Simulation summary

Rb2PtC2 (space group P-3m1) was studied in HSE06@PBE, where its theoretical smallest direct gap equals 1.893 eV. ZrNF (space group F-43m) ([001] axis strained uniaxially by -0.5%) was studied in HSE06@PBE, where its theoretical smallest direct gap equals 5.448 eV.